Si(001)-2×1 with all other surface sites capped by H, band of the Si-Si stretch of SiH3 bonded to Si (mixed with the motion of the slab's own bonds; one mode per cell) at the reacting site after the step Si2H6(g) → SiH3* + SiH3* (at the two atoms of one dimer (bare Si and bare Ge)), simulation cell of 2.4 nm² by rev-vdW-DF2 (remark: the product may have lower forms) => ω_harm 446 cm⁻¹
β-Si3N4(0001) with 6.0 NH2/nm² and 6.0 NH/nm², band of the C-C stretch of CH3 bonded to C (mixed with the rock of CH3 bonded to C; one mode per cell) at the reacting site after the step N-H* + Hf(NEtMe)4 → N-Hf(NEtMe)3* + HNEtMe, simulation cell of 1.5 nm² by rev-vdW-DF2 (remark: such values missed their lab check in r2SCAN+rVV10; the product may have lower forms) => ω_harm 1029 cm⁻¹
Ge(100)-2×1 saturated with one SH and one H per dimer (SH groups aligned on one side of the row), band of the bend of GeH bonded to three Ge (8 modes per cell), simulation cell of 1.3 nm² by rev-vdW-DF2 => harmonic band position averaged over modes with intensities as weights 511 cm⁻¹
hydroxylated m-HfO2(-111) with 2.3 terminal and 2.3 bridging OH groups per nm², band of the bend of OH bonded to two Hf (the 3rd highest in wavenumber of 3 such; one mode per cell) at the reacting site after the step O-H* + MoO2Cl2 → O-MoO2Cl* + HCl, simulation cell of 1.3 nm² by r2SCAN+rVV10 (remark: such values missed their lab check in r2SCAN+rVV10; the product may have lower forms) => ω_harm 592 cm⁻¹, harmonic frequency with H replaced by D 444 cm⁻¹
α-cristobalite SiO2(101) slab bearing 4.9 single silanols (≡Si-OH) per square nanometer of surface, band of the skeletal bend at Si bonded to C and three O (mixed with the skeletal bend at C bonded to two C and Si; skeletal bend at CH bonded to two C; one mode per cell) at the reacting site after the step O-H* + SiPh(OMe)3 → O-SiPh(OMe)2* + MeOH, simulation cell of 1.6 nm² by r2SCAN+rVV10 (remark: such values missed their lab check in r2SCAN+rVV10; the product may have lower forms) => ω_harm 493 cm⁻¹, harmonic frequency with H replaced by D 449 cm⁻¹
(NH2 + H)/AlN(10-10) at full coverage (one NH2 atop each surface Al, one H atop each surface N), band of the symmetric C-H stretch of CH3 bonded to N (one mode per cell) at the reacting site after the step N-H* + Hf(NEtMe)4 → N-Hf(NEtMe)3* + HNEtMe, simulation cell of 0.9 nm² by r2SCAN+rVV10 (remark: noisy force constants; the product may have lower forms) => ω_harm 2904 cm⁻¹, fundamental frequency in the Morse oscillator model 2773 cm⁻¹, harmonic frequency with H replaced by D 2091 cm⁻¹
4H-SiC, complex formed by vanadium substituting for silicon and a hydrogen interstitial, 4H polytype, charge 0, Cs symmetry, local vibrational mode: the 3rd highest of 3, in a phonon gap by HSE06 at r2SCAN's lattice (remark: its lab check passed, but had no case like this) => harmonic vibrational wavenumber 664 cm⁻¹
beta-Ga2O3 (C2/m), C on O's site next to Zn on Ga's site, charge +3, at a 4-fold site of Ga and a 3-fold site of O, C1 symmetry, local vibrational mode: the 2nd highest of 3 by RPBE at r2SCAN's lattice (remark: its lab check passed, but had no case like this) => harmonic vibrational wavenumber 1321 cm⁻¹
W(110), with half a layer of O in threefold hollows (2×1), band of the antisymmetric W-O stretch of O bonded to three W (the lower in wavenumber of 2 such; 8 modes per cell), simulation cell of 1.1 nm² by DFT-PBEsol (remark: such values missed their lab check in r2SCAN+rVV10) => harmonic band position averaged over modes with intensities as weights 390 cm⁻¹
wurtzite GaN, fluorine interstitial, charge -1, C3v symmetry, local vibrational mode: the highest of 4 found about its light atoms, mostly of atoms other than the defect's F by DFT-r2SCAN (remark: further local modes may be missing) => harmonic vibrational wavenumber 814 cm⁻¹
sapphire (Al2O3), carbon-carbon pair (C_Al–C_Al), charge +2, Ci symmetry, local vibrational mode: the 6th highest of 6, mostly of atoms other than the defect's C and C by DFT-r2SCAN (remark: its lab check passed, but had no case like this) => harmonic vibrational wavenumber 1037 cm⁻¹, harmonic LVM frequency ω of the doubly ¹³C-labeled defect (both ¹²C replaced) 1036 cm⁻¹
hydroxylated bixbyite In2O3(111), with 3.4 bridging OH per nm², band of the umbrella of CH3 bonded to Si (3 modes per cell) at the reacting site after the step O-H* + SiMe3(NMe2) → O-SiMe3* + HNMe2, 1.8 nm² cell by rev-vdW-DF2 (remark: such values missed their lab check in r2SCAN+rVV10; the product may have lower forms) => harmonic band position averaged over modes with intensities as weights 1224 cm⁻¹
hafnium zirconium oxide HfZrO4 (Pc, #7), carbon-hydrogen pair (C_O–H_i), polar orthorhombic phase, Hf and Zr in alternate (001) planes, charge +1, at a 3-fold site of O, C1 symmetry, local vibrational mode: the 4th highest of 4, a bend or wag of H across its bond to C by DFT-r2SCAN (remark: its lab check passed, but had no case like this; the structure may be metastable in r2SCAN; may lie within the host's longitudinal optical band) => harmonic vibrational wavenumber 798 cm⁻¹